Calculated properties

Crystal & Space group & Functional & avg. distance from Zr to its 12 NNs [Å] \\
\hline
ordered HfZr$_{0.5}$Ti$_{1.5}$In & Fmmm, orthorhombic & r2SCAN & 3.041 \\
ordered Zr$_{0.25}$Ti$_{0.75}$CoNiZn & I222, orthorhombic & r2SCAN & 2.668 \\
ordered Hf$_{0.75}$Zr$_{0.25}$RhCuZn & I222, orthorhombic & r2SCAN & 2.774 \\